First-principles data

- monoclinic HfO2, Tc substituting for Hf, N↑ − N↓ equivalent to 1 μB at q = -4 and 0 μB at q = -5: DD-r2SCAN (remark: one charge is never the lowest (negative U); the host also self-traps holes; such values missed their lab check) vertical emission energy for recombination of a valence band hole with the defect in charge state -5 4.76 eV, Franck-Condon photoionization energy for hole release from charge -4 6.51 eV